DFT results

rhombohedral Cu8Ag(0001) surface (R-3, no. 148) (12.5-Å-thick slab) was studied in HSE06 hybrid DFT (remark: doubtful: it includes the strain energy of another functional's geometry), where its surface formation energy equals 1.38 J/m2.
hexagonal Co3Ru(11-20) surface (P-6m2, no. 187) (5.1-Å-thick slab) was studied in DFT (PBEsol), where its surface formation energy equals 3.06 J/m2.
Within r2SCAN meta-GGA, the (100) surface of TiNb5 (Cmmm) (4.6 Å film) is found to have a surface formation energy of 2.15 J/m2.
The (11-20) surface of Ba4IrCuZn2 (P-6m2) (11.1 Å film) was studied in r2SCAN meta-GGA, where its surface formation energy equals 0.52 J/m2.
orthorhombic Nb2ZrC2(100) surface (Immm, no. 71) (6.4-Å-thick slab) was studied in BEEF-vdW (remark: doubtful: it includes the strain energy of another functional's geometry), where its surface formation energy equals 3.14 J/m2.
Within r2SCAN+SOC, monoclinic ordered InP0.4As0.6(100) surface (C2, no. 5) (14.2-Å-thick slab) (remark: doubtful: it includes the strain energy of another functional's geometry) is found to have a surface formation energy of 0.93 J/m2.
tetragonal ScSbTe(100) surface (I4/mmm, no. 139) (4.1-Å-thick slab) was studied in WC (remark: doubtful: it includes the strain energy of another functional's geometry), where its surface formation energy equals 0.47 J/m2.
cubic SnZr3(111) surface (Pm-3m, no. 221) (7.6-Å-thick slab) was studied in DFT (PBEsol), where its surface formation energy equals 1.54 J/m2.
Within r2SCAN meta-GGA, tetragonal CoMnBaP2(100) surface (I-4m2, no. 119) (3.8-Å-thick slab) is found to have a surface formation energy of 0.96 J/m2.
The (0001) surface of MgIr2Sn2 (P-3m1) (10.8 Å film) was studied in HSE06 hybrid DFT (remark: doubtful: it includes the strain energy of another functional's geometry), where its surface formation energy equals 0.97 J/m2.
Within DFT (PBEsol), tetragonal In6Pt4Ba(100) surface (I-42m, no. 121) (10.6-Å-thick slab) is found to have a surface formation energy of 1.40 J/m2.
tetragonal BiCa4Te2I(100) surface (I4/mmm, no. 139) (12.7-Å-thick slab) was studied in HSE06 hybrid DFT, where its surface formation energy equals 0.30 J/m2.